vdW-DF3-opt1 run on rhombohedral Mo3Ti4 (space group R-3m) finished: DOS near EF (about ±0.2 eV) = 1.688 states/eV per atom